Simulation summary

compound  space group  system  theory  remark  result
Pb2SnSTe2  P-3m1  (11-20) surface, 8.8 Å film  revTPSS  doubtful: it includes the strain energy of another functional's geometry  surface energy γ 0.29 J m⁻²
IrNiGe$_{2}$  Pmc2$_{1}$  neutral Ge vacancy (next to 2 Ge, 2 Ir and 4 Ni), 32-atom cell  r²SCAN  -  D(E) averaged from about 0.4 eV below to about 0.4 eV above E$_{F}$ 0.404 states/eV per atom
Ti$_{3}$ZnC$_{2}$ MAX phase  -  Mg dopant on a Ti site (3-fold site), 1 in 24  r²SCAN  -  unit cell dimension a 3.067 Å; length of lattice vector c 18.61 Å; average distance from the impurity site to the 3 nearest atoms 2.227 Å; volume change per atom 0.589 %
LaZr2Ir2  I4/mmm  -  optB88-vdW  doubtful: it includes the strain energy of another functional's geometry  formation energy -0.82 eV per atom
Mn2Fe4Co3Ni3  Pm  Ge substituting for Ni (site 2 of 3), 1 in 12  GGA-PBEsol  doubtful  D(E) averaged from about 0.4 eV below to about 0.4 eV above E$_{F}$ 1.304 states/eV per atom; spin polarization near E$_{F}$ 12.90 %; total spin moment m$_{s}$ of the cell 53.02 Bohr magnetons; maximum atom-resolved spin moment 2.378 Bohr magnetons
Ti$_{5}$Ru$_{4}$Ga  P4/mmm  -  r2SCAN+SOC  -  average volume per atom 14.6 Å³ per atom
MnCo$_{2}$Pb  Fm$\bar{3}$m  -  r2SCAN-L  -  calculated energy gap 0.00 eV
Pt$_{2}$Si$_{3}$  P6$_{3}$/mmc  Bi dopant on a Si site (6-fold site), 4.17% Bi  r²SCAN  -  D(E) averaged from about 0.4 eV below to about 0.4 eV above E$_{F}$ 0.289 states/eV per atom
Sc$_{7}$Si$_{2}$Te$_{2}$  Imm2  P dopant on a Te site (7-fold site), 1 in 6  r2SCAN+rVV10  -  D(E) averaged from about 0.4 eV below to about 0.4 eV above E$_{F}$ 0.874 states/eV per atom
TaWN  P31m  -  r²SCAN  -  D(E) averaged from about 0.4 eV below to about 0.4 eV above E$_{F}$ 0.436 states/eV per atom
strontium peroxide  Immm  -  PBEsol+D3(BJ)  -  calculated energy gap 2.22 eV
SrPdF$_{5}$  C2/c  -  HSE  -  calculated maximum gap around the Fermi energy 3.003 eV; calculated HOMO-LUMO energy gap ΔE$_{HL}$ 0.000 eV